Computed values

Within PBEsol, Sc4Al3InO12 (P-1) is found to have a one-third of the trace of the high-frequency dielectric tensor of 4.567 and a long-wavelength index of refraction (isotropic average) of 2.137.

Within PBEsol, BaNiO3 (P63mc) (remark: doubtful) is found to have a one-third of the trace of the high-frequency dielectric tensor of 6.471 and a long-wavelength index of refraction (isotropic average) of 2.544.

CsClF (I4/mmm) was studied in EV93, where its one-third of the trace of the high-frequency dielectric tensor equals 2.646, its long-wavelength index of refraction (isotropic average) equals 1.627 and its optical birefringence (extraordinary minus ordinary) equals 0.431.

Within LDA, RbCa2TaO5 (Immm) is found to have a one-third of the trace of the high-frequency dielectric tensor of 4.109 and a long-wavelength index of refraction (isotropic average) of 2.027.